In6AlP3As4 (Cm, no. 8), neutral missing In atom (v_In) (site 4 of 6), 42-atom cell
functional: r²SCAN
remark: doubtful: the cells may differ in a second way, such as a distortion that only some of them made, so their differences needn't come from the stated change
average displacement of first-nearest-neighbor atoms away from the defect site: 0.020 Å
largest atomic shift in the host crystal: 0.282 Å